compound; case; method; remark; net atomic charge on the attacked Y (Bader) [e]; net Bader charge on the departing O [e]; Bader charge on the N atom of the molecule [e]; transferred-H Bader charge [e]
a-Y2O3; reaction Y-O + NH3 → Y-NH2 + H-O of one molecule with one Y-O bond, at the saddle point for a chosen 2.16 Å Y–O bond whose attacked Y is bonded to 6 O and whose leaving O is bonded to 4 Y at 87°, 100° and 105° to it; r2SCAN+rVV10; "a learned potential made the glass; other bonds change too; the attacked bond doesn't fully break"; 2.18; -1.43; -1.48; 0.50
a-Y2Si2O7; reaction Y-O + NH3 → Y-NH2 + H-O of one molecule with one Y-O bond, one 2.3 Å bond picked as representative, attacked Y with 7 O and leaving O with 1 Si + 3 Y at 98°/105°/129° to the bond, molecule alongside, before reacting; r2SCAN+rVV10; a learned potential made the glass; 2.29; -1.56; -1.30; 0.42